Simulation summary

Compound; Space group; Theory; Result
Sr₂TiMoO₆; #12; r2SCAN+U; "field gradient Vzz (Sr) 2.45 ×10²¹ V/m²; field gradient's asymmetry (Sr) 0.96; quadrupole coupling size (Sr) 18.1 MHz; highest NQR line (Sr) 2.77 MHz; field gradient Vzz (Ti) -2.05 ×10²¹ V/m²; field gradient's asymmetry (Ti) 0.12"
Ca₂Pt₅Au₅; #47; r²SCAN; "electrons per atom (filled shells, Pt 5d) 9.2; band centre from the Fermi level (filled shells, Pt 5d) -2.85 eV; electrons per atom (filled shells, Au 5d) 9.7; band centre from the Fermi level (filled shells, Au 5d) -4.53 eV"